Calculations on single layer PbSnTe2 of SnS type (upper: Sn and Te, lower: Pb and Te) (optimized from a polar starting geometry) with HSE06 on r²SCAN+rVV10 geometries (remark: not checked against measurements) yield a valence band edge with respect to the vacuum above, at 0.83 of the distance from Γ to X of -4.618 eV.

With rev-vdW-DF2, we obtain for an ordered monolayer of the alkene C8H3F5 (Si-H* + R-CH=CH2 → Si-CH2CH2R*, R = pentafluorophenyl) on Si(111), with one H on each top Si atom (3.91 molecules per nm², 2 per cell) (remark: this kind of calculation missed its lab check; such changes were mostly too negative) a vacuum level shift ΔE_vac on coating, excluding band bending of 1.01 eV.

With HSE06, we obtain for near-interfacial O_i defect in an a-Al2O3/a-In3GaZn2O8 stack (a-In3GaZn2O8, 6.2 Å from interface 2, neighbours 1 In + 2 O at q = +2, 2 In + 1 Zn at q = -2) (remark: one site in one model; a metastable level; the glass itself may hold the carrier; the defect moves or rebonds away from this site; its depth differs with its charge; this method missed its lab check; includes rebonding) a mass-weighted displacement ΔQ between charge states 0 and -1 of 15.0 amu^½ Å.

With LAK on r²SCAN geometries, we obtain for an O atom (bonded to 1 In and 3 Zn; 3.71 Å from the defect) at interstitial H (charge -1; as a hydroxyl; nearest metals Zn at 2.3 Å, Zn at 2.5 Å, Zn at 2.7 Å, In at 2.7 Å and In at 2.7 Å) in amorphous In-Zn-O with In:Zn = 1:3 (remark: such values missed their lab check; a learned potential made the glass; it may ionize in a larger cell; metals trap two of the electrons, and in HSE06 such forms are almost never as stable as charge +1) a nuclear quadrupole coupling constant C_Q of ¹⁷O of 1.30 MHz.

With transition-state theory with Eckart tunneling on PBE0-D3(BJ)//ωB97X-D3(BJ), we obtain for the gas-phase ligand exchange WH2(CH3)4 + SiH4 → WH3(CH3)3 + SiH3CH3 (remark: not checked against measurements; part of the path wasn't followed, so the barrier may be higher) a log10 k at 100 °C (high-pressure limit, k in cm³ molecule⁻¹ s⁻¹) of -20.2, a log10 k at 200 °C (high-pressure limit, k in cm³ molecule⁻¹ s⁻¹) of -19.0, a log10 k at 300 °C (high-pressure limit, k in cm³ molecule⁻¹ s⁻¹) of -18.2 and a log10 k at 400 °C (high-pressure limit, k in cm³ molecule⁻¹ s⁻¹) of -17.7.

Calculations on substitutional N on an O site near the amorphous SiO2/amorphous InGaZnO4 interface (layer: amorphous InGaZnO4, distance from interface 1: 3.0 Å, bonded atoms: 1 Ga + 1 In + 2 Zn) with HSE06 (remark: one site in one model) yield a total spin magnetic moment (q = +4) of 1 μ_B, a shortest interatomic distance from the N atom to a bonded neighbour, O, charge state +4 of 1.309 Å, a net atomic charge on the N atom from IAO population analysis, charge state +4 of 0.13 e and a largest atomic Hirshfeld spin population, on N, charge state +4 of 0.62 μ_B.

Calculations on a Hf–Cu defect pair (Hf(Si)–Cu(i)) in α-quartz O2Si (charge 0, spin 1/2, about C1 symmetry, nucleus: Cu with 2 O at 2.14 to 2.17 Å and 1 Hf at 2.61 Å, part of the defect and with the most spin) with HSE06 (remark: transition-metal guests' couplings missed their lab check; this charge is never the stable one; much of the isotropic part may be the PAW potential's error; the orbital term is left out, and may be large) yield an isotropic ⁶³Cu HFCC of 4276 MHz.

With ωB97X-D3(BJ) (ωB97X-V for some structures), we obtain for the gas-phase silylation Ru(Me-amd)2(CO)2 + SiH2Cl2 → Ru(Me-amd)(SiHCl2)(CO)2 + HMe-amd (HMe-amd: N,N'-dimethylacetamidine, Me-amd: N,N'-dimethylacetamidinate) a Δ_rS(298 K, 1 bar) of 16.7 J/(mol K) and a ZPE correction to ΔH_rxn of 7.8 kJ/mol.

Calculations on a Ga atom (in BrGa; bonded to Br, and to 3 Cu of the surface) of reacted GaBr3 (split into BrGa (on Cu) and 2 × Br (on Cu)) on bare Cu(111) surface (coverage = 1.14/nm2) with r²SCAN on r²SCAN+rVV10 geometries (remark: other products may be lower) yield a ground-state Bader charge of Ga of 0.65 e, a Ga Bader charge (core-hole state, incl. hole charge) of 0.52 e and a Bader electrons gained by the adsorbate upon core-hole creation (overestimates the charge transfer) of 1.09.

With DD-PBE0, we obtain for interstitial O in non-crystalline In2O3 (at a site where it relaxes in charge state 0 to a peroxide ion, with O–In bonds of 2.12 and 2.20 Å on one O and 2.17 and 2.21 Å on the other) (remark: a learned potential made the glass; not checked against measurements, and a related check on crystals missed; one site in one model; includes a lasting rearrangement of the glass) a charge-state transition level (0/2-) under the CBM of 0.96 eV and a charge-state transition level (0/2-) referenced to the VBM of 1.71 eV.

With ωB97M-V//ωB97X-D3(BJ), we obtain for the gas-phase protolysis TiCpCl3 + HBr → TiCpBrCl2 + HCl (remark: this method missed its lab check on transition metals' reaction enthalpies) an enthalpy change of the reaction at 298 K of -1.0 kJ/mol, a Gibbs free energy of reaction at 100 °C and 1 bar of 1.3 kJ/mol, a Gibbs free energy of reaction at 200 °C and 1 bar of 2.0 kJ/mol, a Gibbs free energy of reaction at 300 °C and 1 bar of 2.8 kJ/mol and a Gibbs free energy of reaction at 400 °C and 1 bar of 3.6 kJ/mol.

With PBEsol, we obtain for LiF (Fm-3m) a length of lattice vector a of 4.008 Å. Experiment gives it a = 4.027 Å.

Calculations on the reaction AlI3* → AlI2* + I* on Al-terminated θ-CuAl2(001) precovered with 15.7 Al per nm² (surface cell area 1.46 nm²) with harmonic transition-state theory on r²SCAN+rVV10//rev-vdW-DF2 (remark: the same calculation in rev-vdW-DF2 missed its lab check on clean surfaces' barriers; an adsorbed state may be short-lived; may be too fast, as any rise to the separated fragments isn't counted) yield a lg(k_fwd/s⁻¹) at 200 °C of 11.3, a lg(k_fwd/s⁻¹) at 300 °C of 11.5 and a lg(k_fwd/s⁻¹) at 400 °C of 11.6.

With B3LYP-D4/C-PCM, we obtain for the third transition state in the aqueous cleavage of the Si-O bond of Si(OH)3-OSn(OH)3 (a cluster model of a silicate of Sn) by HF (3 further explicit waters, etchant at 1 mol/L, associative path; at this point: Si-O breaks) a length of the Si–O bond to the leaving group of 2.284 Å and a magnitude of the imaginary vibrational frequency of 139 cm⁻¹.

With HSE06 ΔSCF, we obtain for a Si atom (bonded to 1 H at 1.48 Å and 3 Si at 2.31 to 2.33 Å; bonded to the added H; 2.1 Å into the Si from the interface) at a Si vacancy with added 3 H (charge +1; 3.3 Å into the Si from the interface) in a stack of SiO2 on Si(001) (model 3) (remark: atoms' shifts narrowly missed their lab check; one small model of the interface; the frozen core made Si's shifts 12% too large in test molecules) a BE(Si 2p) − mean BE(Si 2p inside defect-free Si) of 0.11 eV.

Calculations on a Ga atom (bonded to 4 O at 1.82 to 1.87 Å) in amorphous Ga-Zn-O with Ga:Zn = 1:1 (defect-free quenched configuration #3) with r²SCAN with semicore states (remark: such values missed their lab check; a learned potential made the glass; the sign means little, as η is near 1) yield a nuclear quadrupole coupling constant C_Q of ⁷¹Ga of 13.8 MHz.

Calculations on the reaction Ir(MeCp)(chd)* + O* → Ir(cyclo[C(CH2)CHCHCHCH])(chd)* + OH* on Ir(100) (chd: 1,3-cyclohexadiene) with rev-vdW-DF2 yield a stretched C-H bond length in the TS geometry (bond breaking) of 1.37 Å, a r(H···O) of the newly forming bond in the transition structure of 1.29 Å, a magnitude of the TS imaginary frequency with the slab atoms held fixed of 1582 cm⁻¹, a net Bader charge of the adsorbate at the transition state of -0.50 e and a zero-point energy contribution to the forward activation barrier of -0.15 eV.

With optB88-vdW//rev-vdW-DF2, we obtain for the reaction Ru(CO)2* → Ru(CO)* + CO* on Ru/Si-terminated CsCl-type RuSi(110) precovered with 8.2 SiCl per nm² (surface cell area 0.97 nm²) (remark: the same calculation in rev-vdW-DF2 missed its lab check on clean surfaces' barriers; the layer rearranges into a higher form than its reference, and a lower one may exist; the layer rearranges into a lower form than its reference; the layer has a lower arrangement that the search missed; the barrier may be too high, as the path starts above the reactants' lowest state; the surface itself rearranges; the search may have missed a lower arrangement of the layer; the layer is metastable; no saddle was found on the path) a ΔE from the separately adsorbed products to the top of the proposed path of 3.15 eV.

With ωB97M-V/C-PCM//B3LYP-D4, we obtain for the oxidation of the Si-Si bond in the silicon cluster model Si(SiH3)2F-SiH3 by aqueous H2O2/HCl (microsolvated by 3 additional waters, 1 M etchant with its components preassociated, oxidation in a single step) (remark: this method missed its lab check) an overall free-energy barrier ΔG‡ (25 °C, largest climb from the reactants or any earlier minimum) of 115.0 kJ/mol and a log10 of the Eyring rate constant per bond (s⁻¹) at 25 °C and 1 M preassociated etchant of -7.3.

Calculations on a Hf–Y defect pair (Hf(Al)–Y(Al)) in AlN (charge 0, spin 1/2, about C1 symmetry, nucleus: Al with 4 N at 1.88 to 1.89 Å, 5.31 Å from the atom with the most spin) with PBEsol on HSE06 geometries yield a ²⁷Al quadrupolar coupling constant of 1.65 MHz and a N↑ − N↓ in the atom's Voronoi cell of 0.008 electrons.

With r2SCAN, we obtain for layer-ordered wurtzite AlN with dopants filling adjoining basal planes in succession (Mg on 25% and Hf on 25% of all cation sites) (relaxed lattice, Al24Mg12Hf12N48 simulation cell, single ferroelectric domain) (remark: not checked against measurements) an elastic constant C11 of 278 GPa, an elastic constant C12 of 110 GPa, an elastic constant C13 of 116 GPa, an elastic constant C33 of 244 GPa and an elastic constant C44 of 68 GPa.

With r²SCAN+rVV10, we obtain for a shorted capacitor of monoclinic (P21/c) HfO2 (001) between RuAl(110) electrodes (8 cation planes thick, clamped to the polar phase's lattice, twofold axis a along the polar phase's long axis, CsCl-type RuAl strained to fit the film, abrupt single-domain model, at the wider of its two interfaces) (remark: not checked against measurements) an O(film)–Al(electrode) contacts per unit interface area of 5.1 per nm², a closest O(film)···Al(electrode) contact of 1.85 Å, a mean contact distance d(O_film–Al_electrode) of 1.88 Å, an O(film)–Ru(electrode) contacts per unit interface area of 6.4 per nm², a closest O(film)···Ru(electrode) contact of 2.12 Å and a mean contact distance d(O_film–Ru_electrode) of 2.18 Å.

With r²SCAN+rVV10, we obtain for Sn adatom on free-standing 1H-MoTe2 monolayer with a Mo monovacancy (adatom at its adsorption site, supercell with 62 sheet atoms) an E_HOMO vs. vacuum level on the side with the atom of -4.83 eV and an absolute LUMO level on the vacuum scale, atom side of -4.41 eV.

Calculations on Co on Si's site in Si2N2O (Cmc21) (charge 0, spin 5/2, about C1 symmetry, nucleus: Si with 1 O at 1.62 Å and 3 N at 1.71 to 1.73 Å, 3.06 Å from the atom with the most spin) with PBEsol on HSE06 geometries (remark: the isotropic part lacks core polarization) yield a ²⁹Si a_iso of -2.72 MHz and an axial spin-dipolar term b of the ²⁹Si A-tensor (A∥ = a_iso + 2b) of -0.65 MHz.

Calculations on In2SSe (GaSe structure) bilayer, AbbA BaaB, layers ordered S-In-In-Se then Se-In-In-S going up (bottom-up stacking notation, uppercase anions) with optB86b-vdW (remark: not checked against measurements) yield an in-plane rigid-layer mode frequency of 12.3 cm⁻¹ and an interlayer breathing mode frequency in the rigid-layer approximation of 25.3 cm⁻¹.

With PBE0-D3(BJ)/SMD//B3LYP-D4, we obtain for GeH2(GeH3)-GeH3 as a germanium cluster model, Ge-Ge bond oxidized by H2O2(aq) with HF(aq) (microsolvated by 3 additional waters, 1 M etchant with its components preassociated, oxidation in a single step) (remark: this method missed its lab check; B3LYP-D4 and ωB97M-V disagree, so the saddle may be misplaced; ωB97M-V's barriers for Ge and SiGe are far above those from measured etch rates) a log10 of the Eyring rate constant per bond (s⁻¹) at 25 °C and 1 M preassociated etchant of -12.1.

With r²SCAN+rVV10, we obtain for a Ga dangling bond back-bonded to three N atoms near the interface of SiO2 on the polar faces of Al0.25Ga0.75N (0.6 Å into the Al0.25Ga0.75N from interface 1, the metal face, (0001), of Al0.25Ga0.75N against SiO2, total charge 0, reaction: among the atoms of Ga-H + HCl, a step that breaks Ga-O, Ga-H and Cl-H and forms Al-Cl and H-H) (remark: one path at one site in one model; a more direct path may be much lower; an end point may not be fully relaxed; may include a change elsewhere in the stack; more than one step, with one saddle converged; not checked against measurements) a transition-state energy relative to the isolated neutral passivated site and gas-phase HCl of 0.49 eV.

Calculations on one CO2 molecule in BSG (Si30B8O72, B:Si = 4:15) (at rest in the lowest-energy site of one cell, centered 3.32 Å from the nearest atom of the pristine glass, shortest O–O contact 3.08 Å) with r²SCAN+rVV10 (remark: the glass is a bond-switching model) yield a rigid-host harmonic frequency ω of guest mode 7 (in descending order of frequency) of 60 cm⁻¹ and a rigid-host harmonic frequency ω of guest mode 8 (in descending order of frequency) of 50 cm⁻¹.

With r²SCAN+rVV10, we obtain for the ligand transfer F* + Al(CH3)3 → CH3* + AlF(CH3)2, which hands CH3 to a top Hf atom (originally bonded to 5 F and 3 O; already with 1 CH3 in place of as many F) on fluorinated m-HfO2(-111), F areal density 18.3 × 10¹⁴ cm⁻² (1.31 nm² surface cell) (remark: a surface atom is also pulled from its site; the product has a lower form; the starting surface has a lower form; the surface is metastable, as it has a lower form) a difference in zero-point vibrational energy between the separated products and the separated reactants of 0.00 eV.

Calculations on an O atom (bonded to 3 Ga; 3.14 Å from the defect) at interstitial H (charge +1; as a hydroxyl; nearest metals Zn at 2.3 Å, Zn at 2.5 Å, Ga at 2.7 Å, Ga at 3.0 Å and In at 3.0 Å) in amorphous InGaZnO4 quenched at 270 K/ps with HSE06 on r²SCAN geometries (remark: such values missed their lab check; a learned potential made the glass) yield a nuclear quadrupole coupling constant C_Q of ¹⁷O of 6.15 MHz.

Calculations on one N2 molecule in Si40O70 model of amorphous SiOₓ with x = 1.75 (at one cell's bottleneck, in a ring of 7 Si and 7 O atoms, centred 1.96 Å from the nearest atom of the undisturbed glass, closest contact N to O 2.54 Å) with r²SCAN+rVV10 (remark: the glass is a bond-switching model) yield a hop distance over the barrier of 9.1 Å, a maximum host-atom displacement between the endpoints of the migration step of 0.0 Å, a single-hop migration barrier from the shallower site (coarser settings) of 1.23 eV and a single-hop migration barrier from the deeper site (coarser settings) of 1.29 eV.

With rev-vdW-DF2, we obtain for Al(Me-amd)(CH3)2 adsorbed on Al/Ru-terminated RuAl(110) (Me-amd: N,N'-dimethylacetamidinate) (remark: this method missed its lab check on binding energies; some starts fell apart, so it may be short-lived) a harmonic ΔG_ads at 200 °C, 10 Pa of -0.41 eV, a harmonic ΔG_ads at 300 °C, 10 Pa of -0.07 eV and a harmonic ΔG_ads at 400 °C, 10 Pa of 0.28 eV.